Within DFT-PBEsol, CuRu₂Hf₃ (P4/mmm, no. 123) (remark: without LO-TO splitting) is found to have a highest-frequency Γ mode without LO–TO splitting of 204 cm⁻¹.